Computed values

1. a-Si3N4 slab terminated by NH2 (4.3 nm⁻²) and NH (4.3 nm⁻²), (2,4-dimethylpentadienyl)(ethylcyclopentadienyl)ruthenium adsorbed on a full inhibitor layer of acetic acid (bound by AcOH + NH2* → C2H3O2* + NH3; 4.3 per nm²), lateral cell area: 1.16 nm²: r2SCAN+rVV10 (remark: not checked against measurements; one patch of a glass that a learned potential made; the slab has a lower form) adsorption energy of the intact molecule, negative when bound -0.96 eV
2. polar orthorhombic (Pca21) Hf0.5Zr0.5O2 with Gd on 12.5% of the cation sites and compensating vacancies on 3.12% of the O sites, (001) film at +2% biaxial strain, one quasi-random Hf14Zr14Gd4O62 cell: r2SCAN+rVV10 (remark: not checked against measurements) orientationally averaged static dielectric constant, clamped cell 25.8, through-thickness static dielectric constant at fixed strain 28.3, average high-frequency dielectric constant ε_∞ 4.74, static relative permittivity ε_r along the long axis a at constant strain 21.5, strain-clamped static dielectric constant ε_bb 27.6, static dielectric tensor component ε_33 at fixed strain, with 3 along the polar axis c 28.3
3. gaseous ScCl2(OMe), name: dichloro(methoxo)scandium: r2SCAN-D4//ωB97X-D3(BJ) (remark: not checked against measurements) vertical IP 10.04 eV, adiabatic ionization energy 9.77 eV, vertical electron affinity EA_v 1.03 eV, adiabatic electron affinity (AEA) 1.25 eV, anion vertical detachment energy 1.45 eV
4. TiO2 (rutile phase, 8-f.u. supercell, 1 Ti replaced with Zr), (110) film at -2% biaxial strain, space group Imm2, the ideal rutile cell's axes a ≤ b: r2SCAN+rVV10 (remark: not checked against measurements; for one orientation of the dopants) lattice parameter a 4.606 Å, b 4.606 Å, c-axis lattice constant 2.932 Å, V per formula unit 31.09 Å³, maximum lattice angle deviation from 90° 1.1 deg
5. clean Cu(111) surface, reaction Ru(tmm)(CO)3 → Ru(tmm)(CO)2* + CO* (Ru(tmm)(CO)3 = tricarbonyl(trimethylenemethane)ruthenium) at a full inhibitor layer of benzenethiol (bound by PhSH → C6H5S* + ½ H2; 5.4 per nm²), lateral cell area: 1.48 nm²: optB88-vdW//r2SCAN+rVV10 (remark: not checked against measurements; a surface atom is drawn up, over an unknown barrier; from a constrained structure, not a true saddle) transition-state energy relative to the separated reactants 2.21 eV, activation energy E_a referenced to the adsorbed state 2.76 eV, ΔE_TS = E_TS(with inhibitor) − E_TS(without inhibitor), best site on each surface 2.25 eV
6. dissociative attachment process e + SnH2F → H⁻ + SnHF in the gas phase: r2SCAN-D4//ωB97X-D3(BJ) (remark: not checked against measurements) thermochemical threshold at 0 K 0.97 eV
7. O interstitial in a monoclinic ZrO2(010) stack sandwiched between TiN(001) electrodes, with 5.5 more O atoms per nm², inside the monoclinic ZrO2 film, 8.1 Å off the outer plane of electrode atoms at interface no. 1, 9.2×10¹³ defects per square centimeter: r2SCAN (remark: one site in one model) defect charge state with E_F aligned to the electrode Fermi level -2 e, Bader charge transfer from defect to electrode, in electrons gained by the electrode -0.68, net Bader charge of the O atom -1.28 e, shortest bond length of the O atom, to Zr 2.05 Å
8. CH3CHCH3 adsorbed on TiN(100) exposing both N and Ti atoms: rev-vdW-DF2 (remark: this method missed its lab check) formation energy ΔE_f with respect to gaseous CH4 and H2 1.81 eV
9. Ir(CO) on CO/Ir(111) at a precoverage of 5.8 CO/nm², simulation cell of 1.03 nm² in the surface plane: r2SCAN+rVV10//rev-vdW-DF2 (remark: the same calculation in rev-vdW-DF2 missed its lab check on clean surfaces) formation energy w.r.t. Ir(s) + CH4(g) + H2O(g) + H2(g) 2.72 eV, adsorption energy difference from the bare surface (positive if weaker) 0.22 eV
10. dissociation of adsorbed AlH2 into adsorbed AlH and H on Mo(110): harmonic transition-state theory on r2SCAN+rVV10//rev-vdW-DF2 (remark: the same calculation in rev-vdW-DF2 missed its lab check on barriers; no saddle, as the path falls straight to the products) log10(k_1/s⁻¹), forward step, T = 200 °C 13.0, log10(k_1/s⁻¹), forward step, T = 300 °C 13.1, log10(k_1/s⁻¹), forward step, T = 400 °C 13.1, common logarithm of the rate constant of the back reaction in s⁻¹ per site, at 300 °C and unit coverages 11.3
11. gaseous MoBr4: ωB97M(2)//PBE0-D3(BJ) ΔE(BS singlet − triplet) 29.9 kJ mol⁻¹
12. gas-phase reaction FeCp2 → FeCp + Cp: a collision-limit estimate on ωB97M-V//PBE0-D3(BJ) (remark: not checked against measurements; unsure, as CCSD(T) disagrees; a ground state's spin is unsure) log10 k_∞ (s⁻¹), upper bound, 200 °C -23.1, log10 k_∞ (s⁻¹), upper bound, 300 °C -15.0, log10 k_∞ (s⁻¹), upper bound, 400 °C -9.4
13. H-passivated 4H-SiC(0001) with single-bilayer steps, band of the C-H stretch of CH bonded to three Si (2 modes per cell) at the reacting site before the step H* + H* → H2(g) (at two neighbouring atoms of a step's edge (C-H and C-H); with very narrow terraces), lateral cell size 2.6 nm²: r2SCAN+rVV10 ω_harm (intensity-weighted mean) 3010 cm-1, band position with Morse anharmonic correction 2879 cm-1, ω_harm (D in place of H) 2208 cm-1
14. isolated neutral Mg–Kr atom pair, lowest electronic state found, head-on collision, vs. center-of-mass energy: scalar-relativistic PBE0 (remark: not checked against measurements) minimum interatomic separation R_min in a collision at 1 eV 2.440 Å, minimum interatomic separation R_min in a collision at 3 eV 2.018 Å, minimum interatomic separation R_min in a collision at 10 eV 1.634 Å, minimum interatomic separation R_min in a collision at 30 eV 1.316 Å, minimum interatomic separation R_min in a collision at 100 eV 0.964 Å, minimum interatomic separation R_min in a collision at 300 eV 0.708 Å
15. CuAu-ordered Ga0.5Al0.5As, point defect Gd_Al, chemically ordered alloy, growth conditions giving the lowest formation energy, Δμ(Gd) = -2.7 eV, Δμ(Al) = -0.34 eV with respect to elemental Gd and Al: r2SCAN with HSE06 band edges (remark: the guest's 4f shell is frozen; not checked against measurements) E_form at the VBM (q = +2) 3.06 eV, E_form at the VBM (q = 0) 2.35 eV, E_form at the VBM (q = -2) 6.98 eV, defect formation enthalpy with the Fermi energy at midgap 2.35 eV
16. C54 TiSi2(001) / about 10 Å of melt-quenched TiN / C54 TiSi2(001) junction, the lowest in energy of 3 small samples, listed from the bottom up, close-packed rows parallel, with a the shortest axis and c the longest: r2SCAN + Landauer transport (remark: this method missed its lab check on sharp joins of pure metals; a learned potential made the glass) RA 5.85 fΩ m², mean reflection coefficient for electrons 75.9 %, areal Landauer conductance 0.1298 ×10¹⁵ S/m²
17. O vacancy near the amorphous SiO2/amorphous InGaZnO4 interface (model 2), 5.4 Å into the amorphous SiO2 from interface 1, total charge +1, reaction: Si-H-Si → Si-Si + H on a nearby anion: HISS + transition-state theory with a kT/h prefactor (remark: one path at one site in one model; the products have a lower arrangement; not checked against measurements) log10 k_−1 (k_−1 in s⁻¹, reverse step, ZPE-corrected) at 125 °C -8.8, log10 k_−1 (k_−1 in s⁻¹, reverse step, ZPE-corrected) at 400 °C 0.3
18. amorphous 2:1:2 indium-gallium-zinc oxide, O atom (bonded to 2 In and 1 Ga at 1.79 to 2.09 Å), melt-quench model no. 4, without defects: LAK on r2SCAN geometries (remark: such values missed their lab check; a learned potential made the glass) ¹⁷O quadrupolar coupling constant C_Q 4.80 MHz
19. interstitial O near the interface of amorphous Al2O3 on amorphous InGaZn4O7, 2.3 Å into the amorphous Al2O3 from interface 2, bonded to 3 Al at charge 0, bonded to 3 Al at charge -2: HSE06 (remark: one site in one model; the defect moves or rebonds away from this site) net magnetic moment (spin only) in charge state 0 0.00 μ_B, d_min of the O atom (bond to Al, q = 0) 1.757 Å, IAO atomic charge of O for the defect in charge state 0 -0.89 e
20. dried a-SiO2 slab with a free OH coverage of 1.4 nm⁻² and strained Si exposed at the surface, surface Si atom (bonded to H and 3 O; 1.4 Å below the adsorbate-free surface's top heavy atom) beside reacted SiH3(NiPr2) (split into C6H16NSi (on O) and H (on Si)), coverage = 0.69/nm2: PBEsol ΔSCF on r2SCAN+rVV10 geometries (remark: its lab check passed, but had no case like this; one small patch, and a learned potential made the glass; the surface is metastable, as it has a lower form; other products may be lower) Si 2p3/2 BE (vs. E_vac of the adsorbate-free surface, one-point calibration to experiment) 108.25 eV, Si 2p3/2 binding energy shift relative to the substrate peak -0.32 eV
21. gas-phase dissociative ionization e⁻ + GaH(OiPr) → Ga(OiPr) + H⁺ + 2 e⁻: r2SCAN-D4//ωB97X-D3(BJ) (remark: not checked against measurements) thermochemical threshold at 0 K 14.81 eV
22. Ga-Zn-O in the amorphous phase (Ga:Zn at. ratio 1:2), O atom (neighbours Ga at 1.83 Å (which has 4 O), Ga at 1.83 Å (4 O), Ga at 2.08 Å (5 O)), melt-quench model no. 1, without defects: r2SCAN ΔSCF (remark: not checked against measurements; a learned potential made the glass) O 1s core-level binding energy shift relative to the O average in the defect-free film 0.23 eV
23. surface reaction CH3CH2CH2CH3_ads → CH3CH2CH2CH2_ads + H_ads on tetragonal MoSi2(110) terminated by both Mo and Si atoms: r2SCAN+rVV10//rev-vdW-DF2 (remark: not checked against measurements) reaction energy at infinite separation of the adsorbed species 0.38 eV
24. gaseous PMe2(SMe), name: (methanethiolato)dimethylphosphine: ωB97M-V//ωB97X-D3(BJ) (remark: not checked against measurements; the ion is at best metastable) adiabatic electron affinity (AEA) -0.53 eV, anion vertical detachment energy 1.05 eV
25. diamond cubic Si [Fd-3m], Sb on Si's site next to a vacancy of Si, net spin 0 μB at charge +1 and 1 μB at charge 0: r2SCAN (remark: the spin is unsure; such values missed their lab check) reorganisation energy λ for q = +1, starting at the q = 0 equilibrium geometry 0.07 eV, Huang–Rhys factor S for relaxation in charge state +1 from the geometry of charge state 0 4.1, ħΩ (charge +1, +1/0 configuration coordinate) 17 meV, reorganisation energy λ for q = 0, starting at the q = +1 equilibrium geometry 0.08 eV, Huang–Rhys factor S for relaxation in charge state 0 from the geometry of charge state +1 4.3, ħΩ (charge 0, +1/0 configuration coordinate) 18 meV
26. silver replacing nickel at a Σ5 (310)[001] symmetrical tilt boundary in CsCl-structured NiAl, solute coverage 3.86 atoms/nm²: r2SCAN closest Ag-Al approach 2.71 Å, closest Ag-Ni approach 2.84 Å, d_min(Ag-Ag) 2.86 Å, normal expansion relative to the clean grain boundary 0.22 Å
27. clean Ru(0001) surface, O atom (in ClMoO; bonded to Mo, and to Ru of the surface) of reacted MoOCl4 (split into ClMoO (on Ru) and 3 × Cl (on Ru)), coverage = 0.99/nm2: PBEsol ΔSCF on r2SCAN+rVV10 geometries (remark: its lab check passed, but had no case like this; other products may be lower) O 1s BE (vs. E_F, one-point calibration to experiment) 530.03 eV
28. reaction 2 Ru(C6H6)(chd)(g) + 6 SiH3Cl(g) → Ru2Si3(s) + 2 C6H6(g) + 3 SiCl2(g) + 6 C2H2(g) + 11 H2(g), chd: 1,3-cyclohexadiene: ωB97M(2) with measured sublimation enthalpies and rev-vdW-DF2's formation energy of the solid (remark: the same calculation in ωB97M-V missed its lab check) heat of reaction at 298 K (ΔH) 12.71 eV
29. aqueous cleavage of the Ga-O bond of Ga(OH)2(H2O)-OSi(OH)3 (a cluster model of a silicate of Ga) by water, pure-water hydrolysis, 3 explicit water molecules added: LC-ωPBE-D3(BJ)/SMD//B3LYP-D4 (remark: this method missed its lab check; includes the metal's uptake of water; the metal may hold too few waters; forms with a further bridge, which can be much lower, were left out) ΔG_RC relative to isolated reactants (T = 25 °C) -16.2 kJ mol⁻¹, G_rel of the product complex (25 °C, reference: infinitely separated reactants) 3.3 kJ mol⁻¹
30. amorphous Al2O3 with 7.2 OH per 100 Å² of surface, reaction [C2H5O]* + MoO2Cl2 → Cl* + [C2H5O]MoO2Cl at a full inhibitor layer of ethanol (bound by EtOH + OH* → C2H5O* + H2O; 5.4 per nm²), surface cell area 1.11 nm², p = 10 Pa: transition-state theory on ωB97M-V//r2SCAN+rVV10 (remark: not checked against measurements; an unconfirmed saddle; one patch of a glass that a learned potential made; the separated products may be too high; the slab has a lower form; with estimated vibrations) log10 of net reaction events per site per second at 250 °C, disregarding competing reactions 3.1, log10 of net reaction events per site per second at 400 °C, disregarding competing reactions 2.2, log10 of net reaction events per site per second at 550 °C, disregarding competing reactions 1.6
31. amorphous HfO2 network, one He atom, at the transition state in the bottleneck of one simulation cell, within a ring of 4 Hf and 4 O, centered 1.38 Å from the nearest atom of the unperturbed glass, shortest contact He···O 1.94 Å: r2SCAN+rVV10 (remark: a learned potential made the glass; bonds of the glass change) largest harmonic wavenumber of the guest species with the host immobilized 910 cm-1, guest harm. vib. freq. (2nd highest, glass fixed) 480 cm-1
32. the product complex of the gas-phase abstraction WOCl4 + CH3 → WOCl3 + CH3Cl, doublet: ωB97X-D3(BJ) interatomic distance R(W-Cl) for the bond cleaved during the reaction 2.59 Å, Mayer bond index of the W-Cl bond that the reaction cleaves 0.39, d(C–Cl) for the bond formed by the reaction 1.79 Å, Mayer bond order of the C–Cl bond formed in the reaction 0.91